formula & symmetry & case & functional & result \\
\hline
Hf4SiN3 & P63/mmc & (10-10) surface & r2SCAN meta-GGA & work function φ 3.0 eV \\
Al$_2$SiSe & I$\bar{4}$2d & - & HSE06 hybrid DFT & calculated E$_g$ 1.8 eV \\
anatase (titanium dioxide) & - & - & r2SCAN meta-GGA & electron Fröhlich coupling constant α 1.51; large electron polaron binding energy 148.7 meV; Fröhlich polaron mass for electrons 0.930 m₀; Fröhlich polaron coupling constant α$_h$ of valence-band holes 2.34; large-polaron binding energy E$_p$ (holes) 235.8 meV; Fröhlich polaron mass for holes 2.842 m₀ \\
Ta7Ni18Pd3 & P21/m & - & r2SCAN meta-GGA & formation energy -0.3 eV/atom \\
Mn4FeGe3 & P-31m & interstitial H & r2SCAN meta-GGA & H–host binding energy for a single guest atom -0.11 eV; relaxation volume Ω$_{rel}$ of an interstitial hydrogen atom -0.4 Å³; Δμ$_{tot}$ of the cell upon incorporation of a single H atom -0.82 μ_B; total moment difference M$_{tot}$(host) − M$_{tot}$(host + one H atom) 0.82 μ_B \\
Be$_2$Co$_4$Al$_2$O$_{11}$ & C2/c & - & DFT (PBEsol) & modulus of rigidity 117 GPa; Young's modulus (Y) 296 GPa \\
MoO$_3$ (molybdenum(VI) oxide) & P6$_3$/m & - & r2SCAN meta-GGA & average surface energy γ$_{avg}$ of the Wulff particle 0.27 J/m²; area fraction of the dominant facet family in the Wulff shape 66 %; flatness of the Wulff construction 1; elongation of the Wulff shape 1.88; equilibrium morphology sphericity 0.89; formation energy of a 5-nanometer particle -1.989 eV/atom \\
ordered Na$_3$OI$_{0.5}$Br$_{0.5}$ & Fm$\bar{3}$m & - & HSE06 hybrid DFT & calculated direct gap E$_g$^dir 3.53 eV; calculated E$_g$ (with SOC) 3.49 eV \\
α-gadolinium sesquisulfide & - & - & HSE06 hybrid DFT & maximum local magnetic moment 6.99 μ_B; saturation magnetization 0.00 T; energy change from FM to the most stable non-FM ordering -2 meV per magnetic atom \\
SrZrW$_2$N$_6$ & C2/c & (110) facet & r2SCAN meta-GGA & E$_{surf}$ 1.0 J/m² \\
Ta$_3$Te$_2$ & C2/m & - & r2SCAN+rVV10 & modulus of rigidity 26 GPa; Young's modulus (Y) 66 GPa \\
Zr$_5$AsP$_3$ & Cm & - & r2SCAN meta-GGA & B$_0$ 105 GPa \\